r²SCAN predicts that monoclinic Bi2 Ca6 Ru1(011) in P2₁/c has an E_surf of 0.46 J m-2.
r²SCAN gives orthorhombic Al1 Ga1 Na4 O10 Ta2(010) in Pmc2₁ an ionisation energy of 6.00 eV.
HSE06 gives cubic Ga4 Rb4 Sb12 Sn1 Zn6 in I4̄3m a computed minimum direct band gap of 1.32 eV.
r2SCAN+U predicts that Cr2TiV2O10 in Pm has a largest local moment of 2.39 μ_B, a magnetization of 0.00 T and an E(lowest non-FM order) − E(FM) of -8 meV per magnetic atom.
HSE06 predicts that TiGeO4 in Cmmm has a computed band-gap energy of 2.91 eV.
r²SCAN predicts that the (210) surface of Cu4Si in P213 has a work function φ of 4.75 eV.
Measurements on O2 Si1 (α-quartz, P3121) find a cohesive energy of 6.3861 eV per atom (0 K). Measurements on O2 Si1 (γ-tridymite (orthorhombic)) find a density of 2.26 g/cm³ (293 K). r²SCAN predicts that orthorhombic O2 Si1 in Fdd2 has a mass per unit volume of 2.84 g/cm³, an energy above the convex hull of competing phases of 53 meV per atom and a cohesion energy of 6.42 eV atom⁻¹.
anisotropic Eliashberg theory in r2SCAN predicts that monoclinic N3 Ti3 V1 in Cm (spin-orbit: if heavy) has an anisotropic Eliashberg T_c (r2SCAN, with any spin-orbit correction) of 0.8 K.
r²SCAN gives hexagonal Be4 Ge3 Hf3 Lu1 Si1 in P6̄m2 a room-temperature resistivity of 16.0 μΩ·cm.
r2SCAN+U predicts that monoclinic Cu1 Ni1 O2 in C2/m has a computed minimum direct band gap of 2.05 eV.
r²SCAN gives CaAg2O4 in I41/a a formation energy from the elements of -1.11 eV atom⁻¹.
r²SCAN gives orthorhombic B2 Ta5 W4(101) in Cmmm an E_surf of 3.26 J m-2.
r²SCAN predicts that hexagonal B4 Ru1 W1 in P6̄m2 has a formation energy from the elements of -0.31 eV atom⁻¹.
PBEsol gives rhombohedral C1 Te1 Zr2 in R3̄m a mass per unit volume of 7.49 g/cm³, an energy above the convex hull of competing phases of 77 meV per atom and a density of states at the Fermi energy of 0.30 per eV per atom.
HSE06 predicts that monoclinic Au2 Mg1 S4 Th1 in C2/c has a formation energy from the elements of -1.19 eV atom⁻¹.
r²SCAN predicts that tetragonal Al1 Ga1 Mn2 Si2(103) in P4mm (spin-restricted) (remark: may be polar) has an E_surf of 2.16 J m-2.
r²SCAN gives rhombohedral O3 Sc1 Tm1 in R3̄ a B_0 of 176 GPa.
HSE06 gives orthorhombic Al3 Ga4 Ge14 P7 in Pmm2 a computed minimum direct band gap of 1.03 eV.
r2SCANh predicts that tetragonal Cd1 Si1 Te4 Zn1 in I4̄ has a formation energy from the elements of -0.37 eV atom⁻¹.
r²SCAN predicts that trigonal Bi2 Mg1 S4 Se1 Sn1 in P3m1 has a net magnetization of 0.00 μB per atom.
r2SCAN+U gives tetragonal Ba3 O5 Ti1 in P4/ncc a shear modulus G of 35 GPa and a Young's modulus of 88 GPa.
HSE06+MBD (on r2SCAN+D3's structures) gives SOF2 in P21 (scheme: MBD, parts: molecules) a HSE06+MBD lattice energy of 24.8 kJ/mol.
r2SCAN+rVV10 gives tetragonal Cd1 Hg1 S4 Zn2 in I4̄2m a formation energy from the elements of -0.72 eV atom⁻¹.
Boltzmann equation in PET-MAD, on a structure that the potential relaxed and DFT didn't gives cubic Li1 Sn1 Y1 in F4̄3m (temperature: 300) a directionally averaged lattice contribution to the thermal conductivity at 300 K (MLFF + BTE) of 14.60 W/mK, a κ_L along the highest-κ_L direction (BTE, MLIP, 300 K) of 14.60 W/mK, a phonon thermal conductivity κ_ph in the direction where it is lowest, from the Boltzmann equation with an ML potential at 300 K of 14.60 W/mK, a ratio of κ_L along the most conductive direction to that along the least conductive at 300 K (Boltzmann transport, ML interatomic potential) of 1.00, an average lattice thermal conductivity without isotope scattering at 300 K from the Boltzmann transport equation with a machine-learned interatomic potential of 14.96 W/mK and an avg. phonon linewidth/frequency (300 K, BTE, ML potential) of 1.00 %.
r2SCAN+rVV10 gives rhombohedral In1 S2 Sn1 in R3̄m a mean interband contribution to Im ε between 800 and 2500 nm of 6.9, an average 700–1350 nm optical absorption per particle volume for a small spherical nanoparticle in water of 9.6 μm² per μm³ and an average 400–700 nm optical absorption per particle volume for a small spherical nanoparticle in water of 12.1 μm² per μm³.
linear response in r2SCAN predicts that rhombohedral Sc1 Zr2 in R3̄m (spin-orbit: if heavy) has an electron-phonon coupling constant of 0.93.
r²SCAN predicts that tetragonal Ga4 N5 Zn1 in I4̄ has a volume of 11.5 A^3/atom.
r²SCAN predicts that γ-Nb₄N₃ has a volume of 11.9 A^3/atom.
r²SCAN gives orthorhombic Ca2 In1 Lu1 Se4 in Cmmm a shear modulus G of 28 GPa and a Young's modulus of 71 GPa.
r2SCAN+rVV10 gives triclinic Cs4 S1 Se3 Te2(011̄) in P1 an E_surf of 0.28 J m-2.
Boltzmann equation in r2SCAN+U gives monoclinic Na2 Ni1 O4 Pb1 in P2/c (temperature: 300) (remark: without scattering by spins) an average κ_lat (r2SCAN+U, 300 K) of 4.51 W/mK, a minimum over directions of the lattice thermal conductivity κ_l at 300 K from Boltzmann transport using r2SCAN with a Hubbard U correction of 3.41 W/mK and a r2SCAN+U Boltzmann-transport phonon thermal conductivity anisotropy factor (highest/lowest direction) at T = 300 K of 1.65.
r2SCAN+rVV10 gives triclinic Bi1 Cd1 Mg1 Sb3 in P1 a mass per unit volume of 6.27 g/cm³ and a cohesion energy of 2.45 eV atom⁻¹.